DFT results

r²SCAN run on yttrium monosilicide (Cmcm) finished: σ_abs/V for a small spherical nanoparticle in water at λ = 400–700 nm = 14 μm²/μm³, σ_abs/V for a small spherical nanoparticle in water at λ = 700–1350 nm = 7.2 μm²/μm³
r2SCAN+U shifted to the HSE06 gap run on K3UO4 (P2/c) finished: long-wavelength limit of the optical refractive index n_∞ = 1.77, ε_∞ = 3.15, refractive index at 589 nm = 1.81, zero-frequency electronic birefringence Δn(0) = 0.075, birefringence at 589 nm = 0.081, Abbe value = 36
HSE run on Na6Be2O5 (P42/mnm) finished: calculated band-gap energy = 3.58 eV
r²SCAN run on SrMg6Ga2 (P4/mmm) finished: interband part of Im ε(ω) at a photon energy of 0.5 eV = 77, interband part of Im ε(ω) at a photon energy of 0.75 eV = 51, interband part of Im ε(ω) at a photon energy of 1 eV = 34, interband part of Im ε(ω) at a photon energy of 1.25 eV = 37, interband part of Im ε(ω) at a photon energy of 1.5 eV = 34, interband part of Im ε(ω) at a photon energy of 2 eV = 23
r²SCAN run on EuSnSbO6 (P312) finished: electron effective mass m* = 8.80 m₀
r2SCAN+U run on Rb4NaPu3O8 (C2/m) finished: sodium electric field gradient (V_zz) = 1.04 ×10²¹ V/m², asymmetry parameter of the electric field gradient at Na = 0.32, unsigned quadrupole coupling constant (QCC) of Na = 2.62 MHz, highest Na NQR frequency = 1.33 MHz
r²SCAN run on CsCuH2F8 (C2/m) finished: energy spacing of the two uppermost valence bands = 0.04 eV
r2SCAN+U run on Cs2CrF6 (Fm-3m) finished: 5p-projected electron count per Cs site in the occupied bands = 6.0, Cs 5p-band center vs. VBM (occupied states) = -5.50 eV, 3d-projected electron count per Cr site in the occupied bands = 3.7, Cr 3d-band center vs. VBM (occupied states) = -3.20 eV, 2p-projected electron count per F site in the occupied bands = 5.6, F 2p-band center vs. VBM (occupied states) = -2.85 eV
r²SCAN run on Ba2AgAu2 (P4/mbm) finished: minimum Au–Au interatomic distance = 2.91 Å, shortest Ba–Au bond length = 3.24 Å, shortest Ag–Au bond length = 3.33 Å
r²SCAN run on Sc2Ni2Rh4B (I4/mmm) finished: magnetic moment = 0.20 Bohr magnetons per atom
r²SCAN run on Ni4AlSi (Pmc21) finished: color coordinate L* = 80, a* = 0.00, b* (CIELAB color) = 10, CIELAB chroma = 10
r²SCAN run on Y2Ni4RuGa3 (P-4m2) finished: mean atoms-in-molecules (AIM) charge on Y = 1.74 e, mean atoms-in-molecules (AIM) charge on Ni = -0.61 e, mean atoms-in-molecules (AIM) charge on Ru = -0.58 e, mean atoms-in-molecules (AIM) charge on Ga = -0.15 e